DFT results

LiCoAs [P4/nmm, tetragonal]
functional: r2SCAN meta-GGA
mean Bader charge (Li): 0.87 e
mean Bader charge (Co): 0.01 e
mean Bader charge (As): -0.88 e

NaVO2 [C2/m]
functional: r2SCAN+U
mean Bader charge (Na): 0.86 e
mean Bader charge (V): 1.90 e
mean Bader charge (O): -1.38 e

MoFe$_{4}$Rh [F$\bar{4}$3m, cubic]
functional: r2SCAN meta-GGA
mean Bader charge (Mo): 0.63 e
mean Bader charge (Fe): 0.01 e
mean Bader charge (Rh): -0.66 e

YSc$_{15}$Zr$_{4}$ [P4/mmm, tetragonal]
functional: r2SCAN meta-GGA
mean Bader charge (Y): 0.58 e
mean Bader charge (Sc): 0.63 e
mean Bader charge (Zr): -2.49 e

PdBe$_{12}$ [I4/mmm, tetragonal]
functional: r2SCAN meta-GGA
mean Bader charge (Pd): -1.16 e
mean Bader charge (Be): 1.20 e

C$_{14}$H$_{13}$PS [P2$_{1}$, monoclinic]
functional: r2SCAN+rVV10
mean Bader charge (C): -0.17 e
mean Bader charge (H): 0.06 e
mean Bader charge (P): 2.61 e
mean Bader charge (S): -1.05 e

Zr$_{12}$AuIn$_{3}$ [P4/mmm, tetragonal]
functional: r2SCAN meta-GGA
mean Bader charge (Zr): 0.57 e
mean Bader charge (Au): -2.29 e
mean Bader charge (In): -1.50 e

LaTaO4 [Cmc21]
functional: r2SCAN meta-GGA
mean Bader charge (La): 2.23 e
mean Bader charge (Ta): 3.02 e
mean Bader charge (O): -1.31 e

Sc$_{4}$Ir$_{3}$Ga [P4/mmm, tetragonal]
functional: r2SCAN meta-GGA
mean Bader charge (Sc): 1.60 e
mean Bader charge (Ir): -1.87 e
mean Bader charge (Ga): -0.80 e

BiIr2O6 [P-31m]
functional: r2SCAN meta-GGA
mean Bader charge (Bi): 2.09 e
mean Bader charge (Ir): 1.90 e
mean Bader charge (O): -0.98 e

perovskite-type LuRh$_{3}$B
functional: r2SCAN meta-GGA
mean Bader charge (Lu): 1.72 e
mean Bader charge (Rh): -0.56 e
mean Bader charge (B): -0.04 e

La$_{4}$FeGe [P$\bar{1}$, triclinic]
functional: r2SCAN meta-GGA
mean Bader charge (La): 0.79 e
mean Bader charge (Fe): -1.28 e
mean Bader charge (Ge): -1.87 e

PbMgOsO$_{6}$ [P312, trigonal]
functional: r2SCAN meta-GGA
mean Bader charge (Pb): 1.66 e
mean Bader charge (Mg): 1.76 e
mean Bader charge (Os): 2.90 e
mean Bader charge (O): -1.05 e

Pd$_{3}$Sn [Pmmn, orthorhombic]
functional: r2SCAN meta-GGA
mean Bader charge (Pd): -0.28 e
mean Bader charge (Sn): 0.83 e

Ba$_{3}$Rh$_{8}$B$_{6}$ [Fmmm, orthorhombic]
functional: r2SCAN meta-GGA
mean Bader charge (Ba): 1.22 e
mean Bader charge (Rh): -0.36 e
mean Bader charge (B): -0.13 e

Ag$_{3}$HfF$_{9}$ [Cc, monoclinic]
functional: r2SCAN meta-GGA
mean Bader charge (Ag): 1.15 e
mean Bader charge (Hf): 2.90 e
mean Bader charge (F): -0.71 e

Tl$_{5}$Cd$_{2}$Cl$_{12}$ [C2/m, monoclinic]
functional: r2SCAN+rVV10
mean Bader charge (Tl): 0.94 e
mean Bader charge (Cd): 1.22 e
mean Bader charge (Cl): -0.60 e

Ag$_{3}$Zn$_{2}$ [C2/m, monoclinic]
functional: r2SCAN meta-GGA
mean Bader charge (Ag): -0.19 e
mean Bader charge (Zn): 0.28 e

ScZrB$_{4}$ [P6/mmm, hexagonal]
functional: r2SCAN meta-GGA
mean Bader charge (Sc): 1.58 e
mean Bader charge (Zr): 1.67 e
mean Bader charge (B): -0.81 e

C2H8CdN4O8Re2S2 [P-1]
functional: r2SCAN+rVV10
mean Bader charge (Cd): 1.22 e
mean Bader charge (Re): 2.93 e
mean Bader charge (C): 1.10 e
mean Bader charge (O): -0.95 e
mean Bader charge (N): -1.29 e
mean Bader charge (H): 0.49 e

Cu$_{2}$TeI$_{4}$ [I4/m, tetragonal]
functional: r2SCAN+rVV10
mean Bader charge (Cu): 0.40 e
mean Bader charge (Te): 0.36 e
mean Bader charge (I): -0.29 e

LaTe$_{2}$O$_{5}$Br [I4/mmm, tetragonal]
functional: r2SCAN+rVV10
mean Bader charge (La): 2.22 e
mean Bader charge (Te): 2.37 e
mean Bader charge (Br): -0.66 e
mean Bader charge (O): -1.26 e

ZnAu$_{2}$SiTe$_{4}$ [I$\bar{4}$2m, tetragonal]
functional: r2SCAN+rVV10
mean Bader charge (Zn): 0.59 e
mean Bader charge (Au): -0.26 e
mean Bader charge (Si): 0.78 e
mean Bader charge (Te): -0.21 e

ScPt$_{4}$In$_{3}$ [I4/mmm, tetragonal]
functional: r2SCAN meta-GGA
mean Bader charge (Sc): 1.70 e
mean Bader charge (Pt): -1.06 e
mean Bader charge (In): 0.84 e